First-principles data

compound & symmetry & case & measured & functional & calculated bandgap [eV] \\
\hline
MgTiF6 & P-31c & +3% uniaxial strain along [0001], other dimensions held & - & HSE & 6.93 \\
CdAuF5 & #2 & - & - & rVV10 & 2.08 \\
C6H3I2NSe3 & #2 & uniaxial strain ε = -1.5% along [010] & - & LDA & 0.40 \\
ordered Al1.5Ga0.5Se3 & #8 & biaxial ε∥ = +1.5%, (001) plane & - & GGA-PBEsol & 1.96 \\
copper niobate & #136 & - & CuNb2O6 (phase not stated): band gap = 1.9 eV (powder, p-type, solution combustion synthesis, calcined at 600 C) & evGW0@r²SCAN & 2.39 \\
C20H10N4O2 & #2 & - & - & TPSSh & 1.76 \\
wolframite-type ScTaO4 & P2/c & - & - & HSE & 5.78 \\
C10H12Br2CuN4O2 & #2 & at a pressure of 1 GPa & - & Hartree-Fock & 10.12 \\
C4Se6 & #14 & - & - & LDA & 1.06 \\
LaMnRuP2 & #5 & - & - & HSE & 0.00 \\
BaBi2Se6 & P-31m & - & - & HISS & 0.00 \\
Ag2HgGeSe3Te & #8 & - & - & HSEsol & 0.27 \\